DFT results

According to r2SCAN+rVV10, the etch step *TaCl2 + *Cl → TaCl3(g) (the Ta is an adatom, and takes Cl from the terrace) on Ta(110) with 4.9 Cl per nm² on its terrace (1.23 nm² cell) has a TS Bader partial charge on the reacting Ta atom of 0.55 e and a TS Bader partial charge on the reacting Cl atom of -0.74 e.